DFT results

[PBEsol] CsAlCl2Br2 (space group R3m): electron effective mass m* = 0.46 m_e
[r²SCAN+rVV10] HgB2C8N8 (space group P-3m1): electron effective mass m* = 1.39 m_e
[PBEsol] MgHgGe₂P₄ (space group I-4), -2.4% strain applied along the [001] axis: electron effective mass m* = 0.11 m_e
[r²SCAN] CaC₄O₄ (space group I4₁/amd), +1.6% axial strain along [100] at fixed cross-section: electron effective mass m* = 2.13 m_e